PET-MAD-S 1.6 (machine-learned potential) predicts that Ca3Bi3As2PS3 (Cm) has a lowest optical phonon at the zone centre (negative if imaginary) of 53.48 cm⁻¹.